First-principles data

When substitutional Cl on the O site in amorphous In-Ga-O (In:Ga = 1:5) (3-fold O site, pre-defect bonds to Ga of 1.85/1.90/1.91 Å) is calculated with HSE06 (relaxed in HSE06) (remark: a learned potential made the glass; not checked against measurements; one site in one model; includes a lasting rearrangement of the glass), the reaction energy of filling the O vacancy (negative if favourable) (from ½Cl2, charge 0 when empty and +1 when filled, Fermi level at the conduction band minimum) is -0.83 eV and the reaction energy of filling the O vacancy (negative if favourable) (from ½Cl2, charge +2 when empty and +1 when filled, Fermi level at the conduction band minimum) is -1.48 eV.